DFT (r2SCAN) gives Ba2TmRuO6 (Fm-3m) (at 600 K) a 50% quantile of the κ$_L$-weighted phonon frequency distribution of 74 cm-1 and a 90% quantile of the κ$_L$-weighted phonon frequency distribution of 191 cm-1.
r2SCAN+U predicts that Ni3CoF8 (C222) (at 300 K) has a 50% quantile of the κ$_L$-weighted phonon frequency distribution of 61 cm-1 and a 90% quantile of the κ$_L$-weighted phonon frequency distribution of 166 cm-1.
r2SCAN+rVV10 gives hexagonal ordered WSe$_{1.5}$S$_{0.5}$ (P$\bar{6}$m2, no. 187) (at 600 K) a 50% quantile of the κ$_L$-weighted phonon frequency distribution of 83 cm-1 and a 90% quantile of the κ$_L$-weighted phonon frequency distribution of 127 cm-1.
r2SCAN+U gives NiCo2SiO4 (Cm) (at 300 K) a 50% quantile of the κ$_L$-weighted phonon frequency distribution of 65 cm-1 and a 90% quantile of the κ$_L$-weighted phonon frequency distribution of 147 cm-1.